DFT results

TmAl (space group Pbcm)
functional: r²SCAN
unscreened Drude plasma energy: 2.46 eV
minimum unscreened plasma energy over polarizations: 1.87 eV
lowest plasmon frequency: 14.31 eV
−ε1/ε2 at 633 nm: 0.20
percentage of solar radiation absorbed by an opaque slab: 41 %
light transmittance τv of a 10 nm layer: 25 %

BaInGeF (space group P4/nmm)
functional: r2SCAN+rVV10
unscreened Drude plasma energy: 2.44 eV
minimum unscreened plasma energy over polarizations: 0.11 eV
lowest plasmon frequency: 0.85 eV
optical transparency window width ΔE above the plasmon: 0.68 eV
percentage of solar radiation absorbed by an opaque slab: 60 %
light transmittance τv of a 10 nm layer: 23 %

Ta₅W₄Cu (space group P4/mmm)
functional: r²SCAN
unscreened Drude plasma energy: 5.04 eV
minimum unscreened plasma energy over polarizations: 3.83 eV
lowest plasmon frequency: 23.19 eV
−ε1/ε2 at 633 nm: 0.09
percentage of solar radiation absorbed by an opaque slab: 37 %
light transmittance τv of a 10 nm layer: 24 %

NbAgAu₂ (space group P4/mmm)
functional: r²SCAN
unscreened Drude plasma energy: 6.29 eV
minimum unscreened plasma energy over polarizations: 4.79 eV
lowest plasmon frequency: 11.24 eV
−ε1/ε2 at 633 nm: 0.59
percentage of solar radiation absorbed by an opaque slab: 32 %
light transmittance τv of a 10 nm layer: 29 %